{"compound": "InGaZnO4 (amorphous, low density, 4.75 g/cm³)", "system": "Ga atom (bonded to 4 O at 1.82 to 1.88 Å), quenched sample no. 5, free of defects", "method": "LAK on r2SCAN geometries", "remark": "such values missed their lab check; a learned potential made the glass", "quadrupole coupling C_Q of ⁷¹Ga [MHz]": 14.9}